Within r2SCAN ΔSCF, an O atom (neighbours Ga at 1.81 Å (which has 4 O), Ga at 1.85 Å (4 O), Zn at 1.95 Å (4 O)) in non-crystalline InGaZnO$_{4}$ formed by cooling at 3 kelvin per picosecond (defect-free, melt-quenched sample 4) (remark: not checked against measurements; a learned potential made the glass) is found to have a core-electron binding energy shift ΔCEBE of O 1s from the O mean in the defect-free film of -0.11 eV.
An O atom (neighbours In at 2.19 Å (which has 6 O), In at 2.19 Å (5 O), In at 2.23 Å (5 O), In at 2.50 Å (6 O), In at 2.54 Å (5 O); 2.64 Å from the defect) at interstitial H (charge -1; as H on metal; nearest metals In at 1.7 Å, In at 2.0 Å, Ga at 2.6 Å, Ga at 2.7 Å and Ga at 3.5 Å) in amorphous phase of In-Ga-Zn-O with 3:2:1 cation stoichiometry was studied in LAK ΔSCF on r2SCAN geometries (remark: not checked against measurements; a learned potential made the glass; usually not the lowest form at this charge; without the cell's charged background, about 0.2 eV higher per unit of positive charge), where its core-electron binding energy shift ΔCEBE of O 1s from the O mean in the defect-free film equals -0.19 eV.